DFT results

crystal; symmetry; case; method; d_min(Al–Sb) at peak stress (neighbor pairs of the unstrained lattice) [Å]; largest separation of initially neighbouring aluminum and antimony atoms at the highest stress reached [Å]
AlSb (aluminum antimonide); F-43m, #216; in tension along [110], other stresses relaxed; r2SCAN meta-GGA; 2.66; 2.94